Calculated properties

We ran hybrid DFT (HSE06) on a Zr_Sn center in ordered inverse spinel Zn2SnO4 (P4_122) (remark: this charge state isn't settled) and found that its distance from the Zr atom to its nearest neighbour, O (charge +2) is 2.01 Å, its displacement of the Zr atom from the lattice site (charge +2) is 0.28 Å, its distance from the Zr atom to its nearest neighbour, O (charge 0) is 2.02 Å and its displacement of the Zr atom from the lattice site (charge 0) is 0.09 Å.